Simulation summary

With r2SCAN meta-GGA, we obtain for a Zn atom (bonded to 4 O; to 5 O without the defect; 3.64 Å from the defect) at an O vacancy (charge 0; the missing O was bonded to 3 In and 2 Zn; nearest metals In at 1.5 Å, Zn at 2.2 Å, Zn at 2.3 Å, In at 2.6 Å and In at 2.6 Å) in amorphous InZnO_x (In/Zn = 1/5) (remark: such values missed their lab check; a learned potential made the glass) a ⁶⁷Zn NMR quadrupolar coupling parameter C_Q of 26.7 MHz and an asymmetry parameter of the nuclear quadrupole interaction of 0.67.
Calculations on a Zn atom (bonded to 4 O; 3.13 Å from the defect) at an O vacancy (charge +2; the missing O was bonded to 4 In; nearest metals In at 2.1 Å, In at 2.2 Å, In at 2.4 Å, In at 2.8 Å and Zn at 3.0 Å) in amorphous InZnO_x (In/Zn = 1/2) with LAK on r2SCAN geometries (remark: such values missed their lab check; a learned potential made the glass; includes a lasting rearrangement of the glass; the sign means little, as η is near 1) yield a ⁶⁷Zn NMR quadrupolar coupling parameter C_Q of -12.5 MHz.
Calculations on a Zn atom (bonded to 3 O at 1.87 to 1.94 Å) in InGaZnO4 in a low-density amorphous state at 5.24 g/cm³ (melt-quench model no. 6, without defects) with LAK on r2SCAN geometries (remark: such values missed their lab check; a learned potential made the glass) yield a ⁶⁷Zn NMR quadrupolar coupling parameter C_Q of 47.9 MHz.
Calculations on a Zn atom (bonded to 4 O; 2.40 Å from the defect) at interstitial H (charge -1; as H on metal; nearest metals Ga at 1.6 Å, Zn at 2.4 Å, In at 2.7 Å, In at 3.3 Å and In at 3.3 Å) in a-InGaZnO (In:Ga:Zn = 2:1:1) with LAK on r2SCAN geometries (remark: such values missed their lab check; a learned potential made the glass; usually not the lowest form at this charge) yield a ⁶⁷Zn NMR quadrupolar coupling parameter C_Q of -24.9 MHz.
With LAK on r2SCAN geometries, we obtain for a Zn atom (bonded to 4 O; 3.75 Å from the defect) at an O vacancy holding one H (charge +1; as H on metal; the missing O was bonded to 3 In and 1 Zn; nearest metals Zn at 2.0 Å, In at 2.2 Å, In at 2.2 Å, In at 2.7 Å and Zn at 3.3 Å) in amorphous InZnO_x (In/Zn = 1/1) (remark: such values missed their lab check; a learned potential made the glass) a ⁶⁷Zn NMR quadrupolar coupling parameter C_Q of 21.3 MHz.
Calculations on a Zn atom (bonded to 4 O; to 5 O without the defect; 2.08 Å from the defect) at an O vacancy (charge 0; the missing O was bonded to 2 In and 1 Zn; nearest metals In at 2.0 Å, Zn at 2.1 Å, In at 2.6 Å, In at 2.7 Å and Ga at 3.4 Å) in a-InGaZnO (In:Ga:Zn = 3:1:1) with r2SCAN meta-GGA (remark: such values missed their lab check; a learned potential made the glass; it may ionize in a larger cell) yield a ⁶⁷Zn NMR quadrupolar coupling parameter C_Q of -14.2 MHz and an asymmetry parameter of the nuclear quadrupole interaction of 0.51.
Calculations on a Zn atom (bonded to 4 O; 3.63 Å from the defect) at interstitial H (charge -1; as H on metal; nearest metals Ga at 1.6 Å, In at 2.4 Å, Zn at 2.9 Å, Ga at 2.9 Å and Ga at 3.0 Å) in a-InGaZnO (In:Ga:Zn = 1:3:6) with r2SCAN meta-GGA (remark: such values missed their lab check; a learned potential made the glass; usually not the lowest form at this charge) yield a ⁶⁷Zn NMR quadrupolar coupling parameter C_Q of -17.2 MHz and an asymmetry parameter of the nuclear quadrupole interaction of 0.55.
Calculations on a Zn atom (bonded to 4 O; 2.77 Å from the defect) at interstitial H (charge +1; as a hydroxyl; nearest metals Zn at 2.6 Å, Ga at 2.7 Å, Zn at 2.8 Å, Zn at 2.8 Å and In at 2.9 Å) in a-InGaZnO (In:Ga:Zn = 5:1:6) with HSE06 on r2SCAN geometries (remark: such values missed their lab check; a learned potential made the glass) yield a ⁶⁷Zn NMR quadrupolar coupling parameter C_Q of 30.4 MHz.
Calculations on a Zn atom (bonded to 4 O; 3.09 Å from the defect) at an O vacancy (charge +2; the missing O was bonded to 2 In and 1 Zn; nearest metals Zn at 2.0 Å, In at 2.4 Å, In at 2.6 Å, In at 3.1 Å and Zn at 3.1 Å) in a-InGaZnO (In:Ga:Zn = 4:2:3) with LAK on r2SCAN geometries (remark: such values missed their lab check; a learned potential made the glass) yield a ⁶⁷Zn NMR quadrupolar coupling parameter C_Q of 31.9 MHz.
With HSE06 on r2SCAN geometries, we obtain for a Zn atom (bonded to 4 O; 3.49 Å from the defect) at interstitial H (charge -1; as H on metal; nearest metals Ga at 1.5 Å, Ga at 2.3 Å, Zn at 2.5 Å, Zn at 3.0 Å and Ga at 3.1 Å) in a-InGaZnO (In:Ga:Zn = 1:1:4) (remark: such values missed their lab check; a learned potential made the glass; usually not the lowest form at this charge) a ⁶⁷Zn NMR quadrupolar coupling parameter C_Q of 24.7 MHz.
Calculations on a Zn atom (bonded to 4 O; to 5 O without the defect; 1.98 Å from the defect) at an O vacancy (charge +2; the missing O was bonded to 1 In and 3 Zn; nearest metals Zn at 2.0 Å, Zn at 2.3 Å, In at 2.6 Å, Zn at 2.7 Å and Zn at 3.3 Å) in amorphous InZnO_x (In/Zn = 1/3) with r2SCAN meta-GGA (remark: such values missed their lab check; a learned potential made the glass) yield a ⁶⁷Zn NMR quadrupolar coupling parameter C_Q of 21.9 MHz and an asymmetry parameter of the nuclear quadrupole interaction of 0.82.
Calculations on a Zn atom (bonded to 4 O at 1.89 to 2.03 Å) in a-InGaZnO (In:Ga:Zn = 1:1:2) (melt-quench model no. 2, without defects) with r2SCAN meta-GGA (remark: such values missed their lab check; a learned potential made the glass) yield a ⁶⁷Zn NMR quadrupolar coupling parameter C_Q of -22.3 MHz and an asymmetry parameter of the nuclear quadrupole interaction of 0.85.
Calculations on a Zn atom (bonded to 4 O at 1.93 to 2.20 Å) in amorphous GaZnO_x (Ga/Zn = 1/2) (melt-quench model no. 2, without defects) with HSE06 on r2SCAN geometries (remark: such values missed their lab check; a learned potential made the glass) yield a ⁶⁷Zn NMR quadrupolar coupling parameter C_Q of 30.2 MHz.
With r2SCAN meta-GGA, we obtain for a Zn atom (bonded to 4 O; 3.54 Å from the defect) at interstitial H (charge +1; as a hydroxyl; nearest metals Zn at 2.6 Å, In at 2.7 Å, Zn at 2.8 Å, In at 2.9 Å and In at 3.2 Å) in amorphous InZnO_x (In/Zn = 5/1) (remark: such values missed their lab check; a learned potential made the glass; the sign means little, as η is near 1) a ⁶⁷Zn NMR quadrupolar coupling parameter C_Q of 10.2 MHz and an asymmetry parameter of the nuclear quadrupole interaction of 0.94.
With HSE06 on r2SCAN geometries, we obtain for a Zn atom (bonded to 4 O at 1.98 to 2.03 Å) in amorphous In-Ga-Zn oxide (In:Ga:Zn = 2:1:2) (defect-free, quenched sample 2) (remark: such values missed their lab check; a learned potential made the glass) a ⁶⁷Zn NMR quadrupolar coupling parameter C_Q of 35.4 MHz.
With HSE06 on r2SCAN geometries, we obtain for a Zn atom (bonded to 4 O; 3.67 Å from the defect) at an O vacancy holding one H (charge +1; as H on metal; the missing O was bonded to 2 Ga and 1 Zn; nearest metals Ga at 1.7 Å, Zn at 1.8 Å, Ga at 3.0 Å, Zn at 3.5 Å and Zn at 3.5 Å) in amorphous GaZnO_x (Ga/Zn = 1/5) (remark: such values missed their lab check; a learned potential made the glass; includes a lasting rearrangement of the glass) a ⁶⁷Zn NMR quadrupolar coupling parameter C_Q of 33.0 MHz.